[transition-state theory on HSE06-D3(BJ)//r2SCAN+rVV10 with a CCSD(T) cluster correction] a-SiO2 with a surface Si-CH3 concentration of 4.1 × 10¹⁴ cm⁻², etch step (*O)2Si(CH3)2 + HF(g) + H2O(g) → (*O)2SiF(CH3) + CH4(g) + H2O(g) (HF replacing CH3, with H2O as the proton's relay), at the Si that starts bonded to O at 1.64, O at 1.65, C at 1.84 and C at 1.85 Å, whose 1.85 Å bond breaks, 1.45 nm² cell (remark: r2SCAN+rVV10 missed its lab check on barriers; may include the release of crowding strain; one patch of a glass that a learned potential made; one site of one small amorphous model): log10 of the rate constant in s⁻¹ for reaction from the adsorbed state at 25 °C = -27.9, log10 of the rate constant in s⁻¹ for reaction from the adsorbed state at 250 °C = -11.5, log10 of the rate constant in s⁻¹ for reaction from the adsorbed state at 600 °C = -2.8